{"compound": "TiSe", "space_group": "P63/mmc", "system": "-2.4% biaxial strain in the (0001) plane", "experiment": "unstrained TiSe (hexagonal, P63/mmc): a = 3.566, c = 6.233 Å", "method": "PBEsol", "a [Å]": 3.277, "c lattice constant [Å]": 6.869, "calculated density [g/cm^3]": 6.594, "mean nearest-neighbour distance [Å]": 2.555, "minimum first-shell coordination distance d_min of Ti [Å]": 2.555, "distance from Ti to its farthest first-shell neighbor [Å]": 2.555}
{"compound": "LiCoSi2O6", "space_group": "Cc", "method": "PBE+U", "a [Å]": 7.368, "unit-cell parameter b [Å]": 7.308, "c lattice constant [Å]": 10.40, "∠(a, c) of the conventional cell [°]": 109.5}
{"compound": "W2Mo2S7Se", "space_group": "#6", "method": "PBE+D3(BJ)", "a [Å]": 5.483, "unit-cell parameter b [Å]": 3.168, "c lattice constant [Å]": 12.20, "calculated density [g/cm^3]": 6.759, "mean nearest-neighbour distance [Å]": 2.411, "∠(a, c) of the conventional cell [°]": 90.05}
{"compound": "Ta2Mo2S5Se3", "space_group": "#6", "system": "biaxially strained by -1% in the (001) plane", "method": "PBE+D3(BJ)", "a [Å]": 5.616, "unit-cell parameter b [Å]": 3.245, "c lattice constant [Å]": 12.28, "calculated density [g/cm^3]": 7.056, "mean nearest-neighbour distance [Å]": 2.450, "minimum first-shell coordination distance d_min of Mo [Å]": 2.411}